- AlN, pair made of substitutional boron on the aluminum site and substitutional zirconium on the aluminum site (B_Al–Zr_Al), charge 0, spin 1/2, about C1 symmetry, nucleus: Al with 4 N at 1.89 to 1.91 Å, 5.31 Å from the atom with the most spin: r2SCAN on HSE06 geometries (remark: the sign means little, as η is near 1) ²⁷Al quadrupolar coupling constant -1.26 MHz